- Sc6TaO12 (R-3): PBEsol lattice parameter a 9.254 Å, unit cell dimension c 8.704 Å, crystal density 4.960 g/cm3, average nearest-neighbour interatomic distance 2.022 Å
- Sn4Se3SC4N4F4 (Pm), +0.75% biaxial strain in the (001) plane: r2SCAN+rVV10 lattice parameter a 7.739 Å, lattice parameter b 4.334 Å, unit cell dimension c 12.05 Å, crystal density 3.797 g/cm3, average nearest-neighbour interatomic distance 1.706 Å, min. F–1NN distance 2.202 Å